Simulation summary

Calculations on the reaction Ga(CH3)3(g) → Ga(CH3)2* + CH3* (dissociative adsorption; Ga(CH3)2 goes to the P atom and CH3 to the In atom) at two bonded surface atoms (bare In and bare P) on clean InP(111)A-2×2 (1.80 nm² cell) with transition-state theory on r2SCAN+rVV10 (remark: this method missed its lab check on barriers) yield a log10 of the reaction rate per free site in s⁻¹ from the gas at 1 Torr and 400 °C of 3.7, a log10 of the reaction rate per free site in s⁻¹ from the gas at 1 Torr and 550 °C of 2.9, a log10 of the reaction rate per free site in s⁻¹ from the gas at 1 Torr and 700 °C of 2.4, a log₁₀ of the first-order rate constant for reaction from the adsorbed state, in s⁻¹, at 400 °C of 10.4, a log₁₀ of the first-order rate constant for reaction from the adsorbed state, in s⁻¹, at 550 °C of 10.6 and a log₁₀ of the first-order rate constant for reaction from the adsorbed state, in s⁻¹, at 700 °C of 10.8.
Calculations on the reaction Si-O + NH3 → Si-NH2 + H-O of one molecule with one Si-O bond in vitreous La2Si2O7 (at one 1.63 Å bond chosen for a low-energy saddle point, where the Si under attack has 4 O neighbours and the leaving O has 1 Si and 2 La, its other bonds lying at 100° and 130° to this one) with r2SCAN on r2SCAN+rVV10 geometries (remark: the same calculation in r2SCAN+rVV10 missed its lab check on reaction energies; a learned potential made the glass; other bonds change too; the search is unsure in glasses with a metal; includes a lasting rearrangement of the glass) yield an E(product) − E(empty glass) − E(free molecule) of 0.04 eV.
With r2SCAN+rVV10, we obtain for the reaction Hf-N + H2 → Hf-H + H-N of one molecule with one Hf-N bond in vitreous Hf2Si2O5N2 (at one 2.05 Å bond picked for a low transition state, with the attacked Hf bonded to 4 O and 1 N, and the leaving N to 1 Si and 2 Hf at angles of 99° and 122° to the bond, with the molecule beside it, before it reacts) (remark: a learned potential made the glass) a q_Bader(attacked Hf) of 2.60 e, an atoms-in-molecules (AIM) net charge of the leaving nitrogen of -1.94 e, a Bader charge q of the attacking H from the incoming molecule of -0.09 e and a Bader effective charge of the H atom that undergoes transfer of 0.08 e.
With ωB97M-V//ωB97X-D3(BJ), we obtain for gaseous BMe(acac) (name: (acetylacetonato)(methyl)boron) (remark: not checked against measurements) an adiabatic ionization energy of 5.76 eV.
With PBEsol, we obtain for substitutional Ti on the Ni sublattice at the Σ5 (310)/[001] STGB in fluorite NiSi2 (one segregated atom for every 0.92 nm² of boundary) (remark: not checked against measurements; may depend strongly on the coverage; the fracture surfaces are metastable; the cut leaves faces that lie above the crystal's plain ones) a ΔW_sep per solute atom (Rice-Wang), as-cleaved solute site, negative for embrittlement of 0.34 eV.
With r2SCAN, we obtain for Na on Mg's site next to Sc on Mg's site in MgO (space group Fm-3m) (in its lowest form at each charge) (remark: not checked against measurements) a V_rel (q = 0) of 8.3 Å^3, a (dE_f/dε_∥)_min over orientations, (001) biaxial strain, tension positive, q = 0 of -123 meV/%, a largest (most positive or least negative) strain derivative of the formation energy among defect orientations, (001) biaxial tension, q = 0 of -113 meV/%, a minimum ∂E_form/∂ε over orientations, uniaxial tension along [110] with lateral relaxation, charge state 0 of -58 meV/% and a maximum ∂E_form/∂ε over orientations, uniaxial tension along [110] with lateral relaxation, charge state 0 of -53 meV/%.
With r2SCAN+rVV10, we obtain for the reaction O-H* + (O)2GaEt* → (O)3Ga* + C2H6 (later ligand exchange; following O-H* + GaEt3 → O-GaEt2* + C2H6 and then O-H* + O-GaEt2* → (O)2GaEt* + C2H6; the grafted Ga is bonded to two O and one OH of the surface) on hydroxylated α-Al2O3(0001) (15.3 bridging OH nm⁻²) (1.37 nm² surface cell) a position of the slab's highest filled level on the vacuum scale prior to the reaction step of -5.56 eV, an E_LUMO − E_vac of the slab before reaction of -0.75 eV and a μz(TS) − μz(initial surface) per cell with z pointing out of the surface of 0.14 e Å.
With HSE06, we obtain for the Zn-vacancy pair (ZnGa–VAs) in gallium arsenide GaAs (total magnetization (μB): 0 for q = 0, 1 for q = -1, metastable minimum for q = 0) (remark: one charge is never the lowest (negative U); such values missed their lab check) an E(q = 0, Req of q = -1) − E(q = 0, Req of q = 0) of 0.38 eV and an E(q = -1, Req of q = 0) − E(q = -1, Req of q = -1) of 0.49 eV.